* interstitial H in amorphous Sn-Zn oxide (Sn:Zn = 2:1), mean over sites: DD-PBE0 (remark: a learned potential made the glass; not checked against measurements) conduction band minimum minus the (+1/-1) transition level (hydride centers only at charge -1) -0.87 eV
* BaF2(111), ligand transfer F* + Hacac → acac* + HF, which hands acac to a top Ba atom (originally bonded to 7 F), 1.48 nm² cell: ωB97M-V//r2SCAN+rVV10 (remark: r2SCAN+rVV10 missed its lab check on barriers; a lower path may exist) forward activation barrier starting from the adsorbed reactant 0.79 eV, E_TS relative to the separated reactants -0.10 eV, reverse activation energy from the adsorbed products 0.45 eV, effective activation energy E_a,eff (largest uphill climb from any state to a later one, desorption included) 1.04 eV